First-principles data

When the cobalt beryllium germanide Co3BeGe2 (P-6m2) (NM calculation) is calculated with DFT-r2SCAN, the formation energy is 0.06 eV atom⁻¹.

When the titanium oxide TiO2 (C2/m) is calculated with DFT-r2SCAN, the formation energy is -3.27 eV atom⁻¹. As measured, TiO2 (rutile, P42/mnm) has a formation enthalpy of -944 kJ/mol (298 K).

When the tungsten indium arsenide W17InAs2 (I4mm) is calculated with DFT-r2SCAN, the formation energy is 0.03 eV atom⁻¹.

When the cadmium beryllium fluoride CdBeF4 (I4_1/amd) is calculated with DFT-r2SCAN, the formation energy is -3.00 eV atom⁻¹.